First-principles data

| formula | system | theory | remark | result |
|---|---|---|---|---|
| H-terminated Si(111) (initially one H per surface Si) with 7.8 H atoms per nm² replaced by F | recoil ejection of SiF from the surface, center-of-mass impulse on SiF along the outward normal, with its Si atom 1.61 Å below the highest atom and 3 Si-Si bonds to the substrate, cell area 1.15 nm², T = 0 K | DFT (r2SCAN) | this method missed its lab check on differences between elements' cohesive energies | frozen-atom removal energy (to take neutral SiF far away with every atom frozen) 6.08 eV |
| α-quartz SiO2(0001) with 9.7 F per nm² | recoil ejection of F from the surface, kick along the outward normal to the F atom, which has 1 F-Si bond to the surface and is outermost, 1.44 nm² cell at 0 K | RPBE on r2SCAN geometries | not checked against measurements | frozen-atom removal energy (to take neutral F far away with every atom frozen) 6.68 eV |